cubic gallium orthotantalate [F-43m, No. 216], cell parameters taken from GaVO4 | r²SCAN | static dielectric constant κ 4
monoclinic Ge1 In1 K1 O6 Si1 [C2, No. 5] | r²SCAN | static dielectric constant κ 7
tetragonal Al1 Cu2 S4 Sc1 [I-42m, No. 121] | PBEsol | static dielectric constant κ 11
rhombohedral ordered CdS0.8Se0.2 [R3m, No. 160] | PBEsol (remark: doubtful) | static dielectric constant κ 10
monoclinic Ge2 Pt2 S1 Te1 [P2_1, No. 4] | PBEsol (remark: doubtful) | static dielectric constant κ 33
rhombohedral Cs2 K2 P2 Zn1 [R-3m, No. 166], biaxially strained by -0.75% in the (11-20) plane | PBEsol | static dielectric constant κ 9
orthorhombic Mg4 S2 Se3 Zn1 [Imm2, No. 44], (001)-plane biaxial strain: +1.5%, cell clamped out of plane | PBEsol | static dielectric constant κ 8
trigonal Ac1 Hg1 I1 O6 [P312, No. 149], (0001)-plane biaxial strain: +3%, cell clamped out of plane | r²SCAN | static dielectric constant κ 18
cubic Bi1 Hg1 K1 Sr1 [F-43m, No. 216] | PBEsol (remark: doubtful) | static dielectric constant κ 35
cristobalite-type PNO [I2_12_12_1, No. 24], +1.6% uniaxial deformation along [100] | r2SCAN+D4 | static dielectric constant κ 6
Cu2ZnSiS2Se2 [Fmm2] | PBEsol (remark: doubtful) | static dielectric constant κ 11
cubic Ca1 La2 Se4 [Fd-3m, No. 227] | PBEsol | static dielectric constant κ 13